Computed values

orthorhombic GeSeS [#59]; r2SCAN+rVV10 with independent particles and r2SCAN+rVV10's gap; ion-clamped dielectric constant within the independent-particle approximation (IPA): 7.34; spread of the absorption onset energy E_onset between polarisations: 0.95 eV
tetragonal Ti3Mo2Zn [#123]; r2SCAN; magnetic moment per atom: 0.00 μB/atom
orthorhombic ZnPd2AuO6 [#65]; r2SCAN; ρ: 8.31 g cm⁻³; energy relative to competing phases: 28 meV per atom; cohesive energy per atom: 3.65 eV atom⁻¹; density of states at the Fermi energy: 0.25 per eV per atom
triclinic BaSeS [#2]; r2SCAN+rVV10; ΔEf: -1.66 eV atom⁻¹
orthorhombic LuYS3 [#62]; r2SCAN; volume: 21.0 Å3/atom
MgAg2Sb [Cmcm]; r2SCAN; computed band-gap energy: 0.00 eV
Rb2Br3ClF2 [P4mm]; r2SCAN; magnetic moment per atom: 0.00 μB/atom
monoclinic InTiTaO6 [#14]; HSE06; volume: 11.4 Å3/atom